| Compound | Symmetry | Case | Theory | Remark | Highest optical phonon frequency at Γ [cm-1] |
|---|---|---|---|---|---|
| BaSiP2O8 | C2/m | -1% uniaxial strain along [010] | DFT (r2SCAN) | without LO-TO splitting | 1219 |
| antiperovskite Cr₃NPt | - | - | hybrid DFT (HSE06) | not the ground state; doubtful; without LO-TO splitting | 722 |